Relaxed structures from a DFT study of Al on Cd's site at the Cd core of the Frank partial of interstitial type in CdTe (F-43m)

They can include metastable forms and reference structures, such as a clean host or a free molecule. Learned potentials proposed many of the starting structures, and made any amorphous part.

The defect in the dipole's cell (AlCd311Te312, charge +1), relaxed in r2SCAN:
624
Lattice="24.1519 -24.6526 0.0031 23.9229 24.6526 -0.1369 0 0 18.5481" pbc="T T T"
Cd 36.194 -7.907 -0.079
Te 25.29 3.323 -0.065
Te 33.474 3.296 -0.09
Cd 28.007 4.257 -0.076
Te 19.866 7.139 -0.06
Te 28.026 7.113 -0.096
Cd 22.59 8.014 -0.075
Te 22.683 10.867 -0.087
Cd 25.374 11.803 -0.102
Cd 17.421 12.204 -0.067
Cd 33.292 12.346 -0.129
Te 17.393 15.039 -0.077
Cd 28.089 15.643 -0.12
Te 28.093 18.481 -0.128
Cd 25.472 -22.21 -0.006
Te 25.315 -19.389 -0.009
Cd 20.059 -18.507 0.005
Cd 27.953 -18.407 -0.019
Te 20 -15.705 -0.01
Te 27.946 -15.591 -0.023
Cd 22.638 -14.652 -0.021
Cd 30.637 -14.727 -0.02
Te 14.707 -12.601 0.006
Te 30.657 -11.909 -0.031
Te 22.642 -11.823 -0.024
Cd 17.256 -11.287 -0.007
Cd 33.425 -11.289 -0.031
Cd 25.311 -10.84 -0.029
Te 9.512 -9.474 0.002
Te 17.369 -8.439 -0.008
Te 33.408 -8.429 -0.038
Cd 12.066 -8.171 0.025
Te 25.351 -8.002 -0.035
Cd 19.939 -7.174 -0.021
Cd 28.054 -7.097 -0.038
Cd 6.786 -5.103 0.02
Te 19.967 -4.313 -0.023
Te 28.111 -4.247 -0.042
Cd 30.844 -3.403 -0.034
Cd 22.64 -3.31 -0.031
Te 6.738 -2.281 0.007
Cd 4.088 -1.377 0.008
Te 22.589 -0.453 -0.044
Te 30.836 -0.522 -0.045
Cd 17.052 0.31 -0.036
Cd 25.296 0.471 -0.044
Te 17.013 3.326 0.018
Cd 19.741 4.255 -0.038
Te 11.862 8.572 0.025
Cd 14.701 8.782 -0.03
Te 14.645 11.654 -0.047
Te 12.234 -5.346 0.051
Cd 11.829 5.814 0.3
Te 35.374 -0.912 1.762
Te 8.094 1.562 2.013
Cd 13.681 -1.046 2.088
Te 40.311 1.37 2.113
Cd 34.585 8.671 2.136
Te 40.232 -5.767 2.249
Cd 42.992 -5.161 2.21
Te 16.013 -4.695 2.233
Cd 35.012 -3.784 2.224
Te 43.073 -2.343 2.205
Cd 8.086 -1.236 2.231
Cd 5.398 2.411 2.184
Cd 45.486 2.397 2.16
Te 29.418 3.339 2.236
Te 12.86 4.121 2.238
Cd 32.095 4.391 2.226
Te 37.326 4.45 2.232
Cd 39.881 5.705 2.212
Te 23.961 7.086 2.244
Te 32.081 7.274 2.178
Cd 26.664 8.031 2.233
Te 26.733 10.881 2.216
Te 18.651 11.085 2.246
Te 34.704 11.519 2.168
Cd 21.381 11.869 2.229
Cd 29.394 11.915 2.205
Te 21.423 14.708 2.209
Te 29.464 14.767 2.195
Cd 24.114 15.607 2.201
Cd 32.056 15.962 2.197
Cd 16.087 16.058 2.24
Te 24.12 18.443 2.182
Cd 26.772 19.428 2.185
Cd 24.136 23.239 2.164
Te 24.196 -23.243 2.275
Te 21.39 -19.444 2.304
Cd 24.016 -18.406 2.3
Te 16.006 -16.124 2.327
Te 31.935 -15.726 2.285
Te 23.971 -15.585 2.297
Cd 18.589 -14.919 2.317
Cd 26.631 -14.611 2.288
Te 34.697 -12.32 2.31
Te 18.661 -12.087 2.311
Cd 13.309 -11.781 2.316
Te 26.655 -11.782 2.288
Cd 21.27 -10.929 2.297
Cd 29.356 -10.895 2.284
Te 37.433 -9.014 2.263
Te 21.323 -8.083 2.293
Te 29.402 -8.058 2.278
Cd 15.954 -7.553 2.275
Cd 32.151 -7.292 2.276
Cd 23.992 -7.076 2.288
Te 8.239 -5.861 2.313
Te 32.213 -4.417 2.268
Te 24.04 -4.227 2.28
Cd 18.563 -3.401 2.295
Cd 26.748 -3.305 2.284
Te 2.846 -2.387 2.322
Te 18.495 -0.514 2.292
Te 26.717 -0.451 2.258
Cd 21.193 0.475 2.275
Cd 29.426 0.477 2.264
Te 21.16 3.337 2.278
Cd 23.897 4.234 2.264
Cd 15.649 4.593 2.26
Te 5.069 5.222 2.277
Cd 7.714 6.118 2.283
Te 15.843 7.514 2.273
Cd 18.596 8.225 2.257
Cd 13.35 12.767 2.262
Te 13.445 -8.94 2.353
Cd 10.818 -4.61 2.37
Cd 40.435 -1.41 2.366
Cd 10.549 9.506 2.373
Te 10.889 -1.772 2.47
Cd 37.729 1.826 3.175
Cd 11.789 5.488 4.447
Cd 25.527 -22.227 4.537
Cd 38.881 -4.733 4.546
Te 38.731 -1.928 4.506
Cd 44.433 -1.423 4.488
Cd 33.472 0.483 4.515
Te 44.278 1.384 4.48
Te 4.019 1.453 4.479
Cd 41.605 2.219 4.488
Cd 8.984 2.369 4.544
Te 41.375 5.022 4.499
Cd 35.817 5.2 4.536
Te 28.051 7.111 4.547
Te 35.958 8.02 4.514
Cd 30.721 8.149 4.528
Cd 38.509 9.301 4.503
Te 22.688 10.871 4.545
Te 30.769 11.018 4.521
Cd 25.38 11.807 4.534
Cd 33.324 12.311 4.503
Te 25.439 14.652 4.516
Te 17.381 15.009 4.544
Cd 20.13 15.695 4.528
Cd 28.099 15.656 4.511
Te 20.15 18.517 4.511
Te 28.122 18.497 4.49
Cd 22.831 19.408 4.505
Te 22.893 22.241 4.485
Te 25.314 -19.403 4.6
Cd 20.056 -18.534 4.621
Cd 27.951 -18.423 4.595
Te 20.007 -15.725 4.626
Te 27.933 -15.604 4.598
Cd 22.635 -14.65 4.616
Cd 30.618 -14.739 4.584
Te 14.713 -12.525 4.643
Te 30.639 -11.92 4.602
Te 22.646 -11.82 4.616
Cd 33.398 -11.281 4.626
Cd 17.264 -11.228 4.615
Cd 25.316 -10.837 4.609
Te 9.524 -9.496 4.649
Te 17.353 -8.385 4.598
Te 33.365 -8.435 4.601
Te 25.364 -7.997 4.605
Cd 36.144 -7.912 4.588
Cd 19.942 -7.173 4.608
Cd 28.067 -7.087 4.601
Cd 6.814 -5.067 4.607
Te 36.056 -5.03 4.612
Te 19.98 -4.314 4.594
Te 28.141 -4.239 4.597
Cd 14.702 -3.952 4.628
Cd 30.882 -3.376 4.595
Cd 22.651 -3.301 4.591
Te 6.848 -2.236 4.569
Cd 4.168 -1.366 4.605
Te 30.775 -0.5 4.586
Te 22.619 -0.446 4.581
Cd 17.104 0.413 4.619
Cd 25.334 0.474 4.584
Te 25.311 3.326 4.58
Te 16.968 3.368 4.579
Te 33.485 3.572 4.551
Cd 19.724 4.258 4.587
Cd 28.033 4.253 4.57
Te 8.982 5.175 4.604
Te 19.866 7.142 4.575
Cd 22.591 8.017 4.563
Te 11.844 8.334 4.623
Cd 14.652 8.75 4.572
Te 14.605 11.619 4.576
Cd 17.385 12.172 4.557
Cd 12.053 -8.143 4.678
Te 14.595 -1.091 4.677
Cd 36.131 -0.022 4.67
Te 12.154 -5.306 4.754
Te 11.725 1.765 4.946
Cd 11.58 -1.096 5.093
Cd 37.799 1.882 6.009
Cd 40.417 -1.461 6.695
Cd 45.601 2.399 6.744
Te 40.226 -5.783 6.83
Cd 42.985 -5.169 6.821
Te 43.074 -2.356 6.76
Te 7.682 1.401 6.805
Te 37.346 4.51 6.849
Cd 39.904 5.746 6.787
Te 34.694 11.549 6.85
Cd 29.396 11.916 6.839
Te 21.427 14.699 6.843
Te 29.458 14.767 6.831
Cd 24.118 15.601 6.834
Cd 32.046 15.969 6.822
Te 24.145 18.437 6.813
Cd 26.799 19.428 6.808
Cd 24.188 23.251 6.773
Te 24.311 -23.23 6.886
Te 21.413 -19.447 6.922
Te 29.214 -19.391 6.923
Cd 24.034 -18.408 6.915
Te 31.912 -15.697 6.913
Te 23.987 -15.586 6.925
Cd 18.596 -14.896 6.934
Cd 26.648 -14.616 6.923
Te 34.698 -12.381 6.915
Te 18.654 -12.064 6.936
Te 26.66 -11.786 6.924
Cd 21.268 -10.921 6.932
Cd 29.36 -10.895 6.923
Te 37.431 -9.05 6.89
Te 21.317 -8.075 6.928
Te 29.413 -8.055 6.918
Cd 32.161 -7.268 6.92
Cd 23.986 -7.069 6.916
Te 16.1 -4.76 6.933
Te 32.249 -4.391 6.914
Te 24.031 -4.221 6.913
Cd 18.611 -3.384 6.913
Cd 26.74 -3.301 6.903
Te 2.897 -2.385 6.912
Te 18.543 -0.505 6.913
Te 26.716 -0.447 6.915
Cd 21.229 0.483 6.899
Cd 29.428 0.475 6.915
Te 40.4 1.342 6.893
Cd 5.079 2.452 6.883
Te 21.154 3.344 6.904
Te 29.431 3.339 6.899
Cd 23.891 4.236 6.893
Cd 32.109 4.398 6.881
Cd 7.723 6.165 6.908
Te 23.966 7.088 6.878
Te 32.075 7.283 6.884
Te 15.815 7.501 6.904
Cd 26.67 8.032 6.864
Cd 18.588 8.218 6.891
Cd 34.557 8.712 6.863
Cd 10.545 9.427 6.914
Te 26.734 10.882 6.853
Te 18.642 11.076 6.871
Cd 21.376 11.859 6.861
Cd 13.345 12.74 6.898
Cd 16.081 16.047 6.851
Te 16.011 -16.09 6.959
Cd 13.314 -11.788 6.976
Te 13.457 -8.952 6.983
Cd 15.985 -7.611 6.95
Te 8.18 -5.853 6.953
Cd 35.063 -3.754 7.035
Cd 8.098 -1.412 6.952
Cd 15.911 4.548 6.968
Cd 10.711 -4.531 7.083
Te 12.983 4.737 7.103
Te 35.471 -0.882 7.487
Te 10.768 -1.761 7.603
Te 12.023 2.153 7.652
Te 14.537 -0.919 8.816
Cd 9.222 2.53 8.81
Cd 44.412 -1.445 9.049
Te 44.363 1.371 9.061
Cd 41.76 2.357 9.147
Te 41.41 5.111 9.101
Te 20.162 18.532 9.127
Te 28.094 18.48 9.139
Cd 22.847 19.422 9.121
Te 22.904 22.255 9.078
Te 25.302 -19.397 9.239
Cd 20.106 -18.489 9.227
Cd 27.942 -18.421 9.243
Te 20.021 -15.69 9.248
Te 27.934 -15.605 9.246
Cd 30.625 -14.749 9.248
Cd 22.658 -14.642 9.241
Te 30.638 -11.933 9.241
Te 22.648 -11.815 9.246
Cd 33.407 -11.331 9.233
Cd 25.317 -10.834 9.237
Te 33.378 -8.477 9.219
Te 25.352 -7.997 9.234
Cd 36.168 -7.983 9.233
Cd 19.944 -7.167 9.249
Cd 28.054 -7.091 9.226
Cd 38.993 -4.846 9.216
Te 19.971 -4.306 9.249
Te 28.117 -4.241 9.222
Cd 14.673 -3.762 9.159
Cd 30.857 -3.407 9.209
Cd 22.644 -3.305 9.234
Te 39.299 -2.073 9.206
Te 30.859 -0.516 9.216
Te 22.601 -0.448 9.231
Cd 17.05 0.311 9.24
Cd 33.573 0.393 9.214
Cd 25.313 0.472 9.23
Te 3.941 1.438 9.238
Te 25.296 3.325 9.216
Te 33.532 3.348 9.196
Cd 19.739 4.255 9.233
Cd 28.015 4.255 9.207
Cd 35.88 5.001 9.225
Te 9.054 5.27 9.22
Te 19.865 7.139 9.207
Te 28.029 7.113 9.195
Te 35.981 7.875 9.152
Cd 22.589 8.015 9.193
Cd 30.684 8.172 9.196
Cd 14.697 8.775 9.237
Cd 38.506 9.236 9.162
Te 22.683 10.867 9.179
Te 30.752 11.035 9.175
Te 14.64 11.646 9.213
Cd 25.375 11.803 9.17
Cd 17.418 12.188 9.191
Cd 33.294 12.351 9.163
Te 25.43 14.647 9.158
Te 17.397 15.021 9.16
Cd 28.091 15.642 9.151
Cd 20.144 15.71 9.157
Cd 25.462 -22.219 9.258
Te 14.708 -12.571 9.299
Cd 17.261 -11.273 9.268
Te 9.512 -9.468 9.287
Te 17.372 -8.427 9.268
Cd 12.067 -8.168 9.304
Te 12.232 -5.342 9.329
Cd 6.788 -5.106 9.29
Te 36.172 -5.117 9.292
Te 6.741 -2.285 9.274
Cd 4.091 -1.38 9.258
Te 17.012 3.326 9.29
Te 11.857 8.566 9.296
Cd 11.823 5.809 9.573
Cd 37.173 -0.217 9.661
Te 8.084 1.561 11.289
Cd 37.811 1.858 11.26
Cd 13.673 -1.046 11.364
Cd 45.528 2.42 11.382
Cd 34.556 8.681 11.448
Cd 24.162 23.232 11.399
Te 21.413 -19.432 11.55
Te 37.456 -9.07 11.55
Cd 32.087 -7.424 11.538
Te 40.314 -5.855 11.502
Te 16.014 -4.695 11.51
Te 32.078 -4.56 11.537
Te 24.033 -4.227 11.549
Cd 26.738 -3.306 11.542
Te 43.294 -2.375 11.457
Cd 40.714 -1.392 11.505
Cd 8.075 -1.238 11.506
Te 26.737 -0.452 11.536
Cd 21.194 0.474 11.546
Cd 29.457 0.456 11.533
Cd 5.384 2.402 11.461
Te 29.429 3.319 11.522
Te 12.855 4.117 11.512
Cd 23.888 4.235 11.535
Cd 32.119 4.315 11.504
Cd 15.644 4.589 11.533
Te 37.454 4.596 11.543
Cd 40.04 5.753 11.459
Te 23.95 7.088 11.519
Te 32.089 7.212 11.489
Te 15.838 7.509 11.543
Cd 26.651 8.035 11.51
Cd 18.592 8.216 11.525
Te 26.724 10.886 11.495
Te 18.649 11.075 11.508
Te 34.695 11.525 11.47
Cd 21.379 11.862 11.497
Cd 29.383 11.926 11.494
Cd 13.35 12.718 11.54
Te 21.428 14.701 11.474
Te 29.457 14.776 11.477
Cd 24.114 15.615 11.473
Cd 16.115 15.98 11.503
Cd 32.052 15.965 11.48
Te 24.123 18.452 11.454
Cd 26.777 19.428 11.452
Cd 18.903 19.465 11.476
Te 24.216 -23.249 11.568
Te 29.204 -19.439 11.551
Cd 24.048 -18.411 11.563
Te 16.049 -16.097 11.623
Te 31.925 -15.742 11.557
Te 23.965 -15.593 11.568
Cd 18.633 -14.899 11.579
Cd 26.626 -14.632 11.562
Te 34.691 -12.343 11.578
Te 18.67 -12.074 11.586
Cd 13.3 -11.771 11.607
Te 26.625 -11.808 11.562
Cd 21.28 -10.922 11.568
Cd 29.327 -10.949 11.559
Te 13.441 -8.933 11.637
Te 21.322 -8.079 11.565
Te 29.337 -8.118 11.552
Cd 15.955 -7.552 11.554
Cd 23.991 -7.075 11.557
Te 8.233 -5.857 11.592
Cd 10.813 -4.608 11.647
Cd 34.863 -4.007 11.589
Cd 18.565 -3.402 11.568
Te 2.871 -2.388 11.587
Te 34.593 -1.074 11.646
Te 18.495 -0.515 11.566
Te 40.694 1.45 11.615
Te 21.154 3.336 11.552
Cd 7.7 6.104 11.555
Cd 10.54 9.485 11.646
Te 10.88 -1.77 11.747
Cd 36.875 -0.183 13.084
Te 38.993 -2.07 13.624
Cd 11.782 5.484 13.721
Cd 25.522 -22.226 13.842
Cd 38.933 -4.882 13.766
Te 6.837 -2.23 13.849
Cd 44.522 -1.377 13.758
Cd 33.432 0.429 13.814
Te 4.011 1.453 13.768
Te 44.299 1.482 13.789
Al 41.813 2.322 13.786
Cd 8.983 2.366 13.818
Te 33.551 3.363 13.819
Cd 28.016 4.249 13.836
Te 41.492 4.942 13.793
Te 28.037 7.106 13.821
Te 35.944 7.941 13.795
Cd 22.58 8.019 13.837
Cd 30.71 8.131 13.809
Cd 14.65 8.733 13.849
Cd 38.482 9.268 13.776
Te 22.677 10.874 13.822
Te 30.761 11.002 13.8
Cd 25.366 11.816 13.809
Cd 17.395 12.135 13.834
Cd 33.309 12.31 13.799
Te 25.429 14.662 13.795
Te 17.409 14.968 13.818
Cd 20.152 15.674 13.804
Cd 28.087 15.669 13.788
Te 20.19 18.498 13.788
Te 28.111 18.508 13.771
Cd 22.852 19.437 13.782
Te 22.967 22.274 13.765
Te 25.305 -19.405 13.887
Cd 20.182 -18.53 13.909
Cd 27.948 -18.434 13.873
Te 20.013 -15.736 13.904
Te 27.926 -15.616 13.876
Cd 30.613 -14.759 13.859
Cd 22.644 -14.657 13.894
Te 14.705 -12.555 13.92
Te 30.632 -11.942 13.876
Te 22.636 -11.829 13.892
Cd 33.395 -11.318 13.9
Cd 17.255 -11.245 13.892
Cd 25.306 -10.848 13.886
Te 9.518 -9.499 13.933
Te 33.362 -8.475 13.872
Te 17.35 -8.401 13.874
Te 25.341 -8.01 13.882
Cd 36.15 -7.99 13.865
Cd 19.938 -7.182 13.884
Cd 28.043 -7.106 13.878
Cd 6.806 -5.061 13.884
Te 36.108 -5.109 13.901
Te 19.978 -4.321 13.868
Te 28.09 -4.257 13.871
Cd 14.7 -3.953 13.903
Cd 30.831 -3.432 13.855
Cd 22.648 -3.306 13.865
Cd 4.153 -1.366 13.893
Te 22.617 -0.451 13.852
Te 30.763 -0.541 13.895
Cd 17.1 0.41 13.892
Cd 25.332 0.468 13.852
Te 25.3 3.32 13.85
Te 16.963 3.366 13.853
Cd 19.717 4.257 13.86
Cd 35.886 5.11 13.874
Te 8.975 5.172 13.879
Te 19.856 7.142 13.851
Te 11.839 8.329 13.902
Te 14.611 11.598 13.86
Cd 12.045 -8.139 13.959
Te 12.15 -5.303 14.03
Te 14.59 -1.093 13.951
Te 11.725 1.766 14.221
Cd 11.575 -1.096 14.369
Cd 37.756 1.947 14.534
Cd 40.647 -1.33 15.734
Te 40.441 1.471 15.837
Te 43.208 -2.355 16.02
Te 40.281 -5.835 16.072
Cd 43.021 -5.176 16.079
Cd 34.88 -3.757 16.134
Te 34.971 -0.802 16.056
Te 7.686 1.403 16.083
Cd 32.11 4.297 16.137
Te 37.418 4.3 16.101
Cd 39.9 5.68 16.076
Te 32.087 7.198 16.125
Cd 26.654 8.034 16.133
Cd 34.559 8.661 16.15
Te 26.723 10.884 16.122
Te 34.696 11.503 16.122
Cd 21.376 11.861 16.144
Cd 29.381 11.923 16.105
Te 21.428 14.702 16.136
Te 29.45 14.772 16.102
Cd 24.115 15.617 16.116
Cd 16.113 15.996 16.123
Cd 32.036 15.977 16.098
Te 24.137 18.456 16.103
Cd 26.795 19.434 16.096
Cd 24.181 23.252 16.115
Te 24.282 -23.226 16.186
Te 29.213 -19.388 16.205
Cd 24.058 -18.404 16.217
Te 16.016 -16.157 16.199
Te 31.913 -15.695 16.192
Te 23.98 -15.587 16.211
Cd 18.593 -14.922 16.215
Cd 26.645 -14.626 16.202
Te 34.699 -12.379 16.202
Te 18.646 -12.089 16.209
Cd 13.304 -11.8 16.246
Te 26.646 -11.799 16.202
Cd 21.258 -10.935 16.21
Cd 29.346 -10.925 16.196
Te 37.456 -9.067 16.171
Te 21.308 -8.088 16.206
Te 29.381 -8.088 16.192
Cd 15.982 -7.62 16.224
Cd 32.131 -7.349 16.192
Cd 23.976 -7.08 16.198
Te 8.174 -5.847 16.228
Te 16.1 -4.768 16.205
Te 32.136 -4.476 16.185
Te 24.016 -4.231 16.193
Cd 18.61 -3.39 16.188
Cd 26.722 -3.312 16.192
Te 2.891 -2.377 16.21
Cd 8.093 -1.411 16.231
Te 18.54 -0.511 16.185
Te 26.698 -0.458 16.19
Cd 21.223 0.479 16.169
Cd 29.404 0.458 16.213
Cd 45.587 2.42 16.16
Cd 5.087 2.456 16.164
Te 21.146 3.341 16.177
Te 29.413 3.319 16.156
Cd 23.881 4.236 16.164
Cd 15.91 4.546 16.245
Cd 7.723 6.166 16.186
Te 23.954 7.087 16.15
Te 15.816 7.499 16.186
Cd 18.589 8.216 16.173
Cd 10.545 9.428 16.194
Te 18.643 11.074 16.164
Cd 13.349 12.721 16.181
Te 21.427 -19.433 16.258
Te 13.454 -8.965 16.254
Cd 10.707 -4.528 16.359
Te 12.983 4.737 16.377
Te 10.763 -1.76 16.88
Te 12.026 2.154 16.927
Cd 36.913 -1.411 18.077
Te 14.539 -0.92 18.087
Cd 9.229 2.535 18.085
Te 39.542 -2.054 18.247
Cd 41.595 2.326 18.324
Te 36.192 -5.004 18.427
Cd 39.038 -4.829 18.405
Cd 14.674 -3.764 18.429
Cd 44.354 -1.43 18.425
Cd 33.562 0.313 18.387
Te 44.233 1.383 18.39
Cd 35.832 4.888 18.414
Te 41.356 5.093 18.416
Te 36.005 7.773 18.405
Cd 30.685 8.163 18.417
Cd 38.507 9.202 18.4
Te 30.751 11.028 18.422
Te 25.429 14.647 18.432
Cd 20.141 15.727 18.444
Te 20.142 18.552 18.425
Cd 22.831 19.432 18.414
Te 22.85 22.268 18.398
Te 3.946 1.442 18.516
Te 9.06 5.274 18.494
